Calculated properties

[PBEsol] triclinic Ag2BaHfS3Se (space group P1) (remark: doubtful): ε_∞ (isotropic average) = 7.567, long-wavelength index of refraction (isotropic average) = 2.751
[PBEsol] trigonal Cd2HgMg3Se6 (space group P3m1) (remark: doubtful: two programs disagree under PBEsol): ε_∞ (isotropic average) = 7.258, long-wavelength index of refraction (isotropic average) = 2.694
[PBEsol] orthorhombic InN5Sc2Y2 (space group Immm) (remark: doubtful): ε_∞ (isotropic average) = 10.60, long-wavelength index of refraction (isotropic average) = 3.255
[r2SCAN] orthorhombic Au2GeS4Si (space group Fmm2) (remark: doubtful): ε_∞ (isotropic average) = 9.505, long-wavelength index of refraction (isotropic average) = 3.083
[r2SCAN] orthorhombic HgP2 (space group Pna21): ε_∞ (isotropic average) = 11.65, long-wavelength index of refraction (isotropic average) = 3.414
[r2SCAN] triclinic Cd2Mg3Te6Zn (space group P1): ε_∞ (isotropic average) = 6.118, long-wavelength index of refraction (isotropic average) = 2.474
[AK13] tetragonal AlBLi2Se4 (space group I-4): ε_∞ (isotropic average) = 4.568, long-wavelength index of refraction (isotropic average) = 2.137, birefringence Δn (n_e − n_o) = 0.049
[PBEsol] Sc4Se3STe2 (space group C2), -1% biaxial strain in the (010) plane (remark: doubtful): ε_∞ (isotropic average) = 12.30, long-wavelength index of refraction (isotropic average) = 3.508
[PBEsol] Rb3GaF6 (space group P-1): ε_∞ (isotropic average) = 2.147, long-wavelength index of refraction (isotropic average) = 1.465
[PBEsol] monoclinic Fr2Ga2OP2 (space group C2/m) (remark: doubtful): ε_∞ (isotropic average) = 6.924, long-wavelength index of refraction (isotropic average) = 2.631
[HLE16] trigonal Ag2Se2Sr (space group P-3m1): ε_∞ (isotropic average) = 5.326, long-wavelength index of refraction (isotropic average) = 2.308
[r2SCAN+D3(BJ)-ATM] CsKWO2F4 (space group Cm), +3% biaxial strain in the (001) plane: ε_∞ (isotropic average) = 2.361, long-wavelength index of refraction (isotropic average) = 1.536
[r2SCAN+D3(BJ)] trigonal Cl6NaRbTe (space group P312): ε_∞ (isotropic average) = 2.847, long-wavelength index of refraction (isotropic average) = 1.687, birefringence Δn (n_e − n_o) = -0.054
[LDA] hexagonal AsCaGaO (space group P63mc): ε_∞ (isotropic average) = 8.665, long-wavelength index of refraction (isotropic average) = 2.944, birefringence Δn (n_e − n_o) = -0.844
[N12] tetragonal Al2AuNaSe4 (space group I-4) (remark: doubtful): ε_∞ (isotropic average) = 6.608, long-wavelength index of refraction (isotropic average) = 2.571
[PBEsol] TlScF6 (space group R-3), +3.6% uniaxial strain along [0001]: ε_∞ (isotropic average) = 2.562, long-wavelength index of refraction (isotropic average) = 1.601